First-principles data

compound & method & rms displacement of O along one axis at 0 K [pm] & rms displacement of O along one axis at 300 K [pm] & rms displacement of Si along one axis at 0 K [pm] & rms displacement of Si along one axis at 300 K [pm] & rms displacement of Lu along one axis at 0 K [pm] & rms displacement of Lu along one axis at 300 K [pm] \\
\hline
beta-lutetium pyrosilicate & r²SCAN & 5.6 & 8.5 & 3.9 & 6.1 & 2.9 & 6.4 \\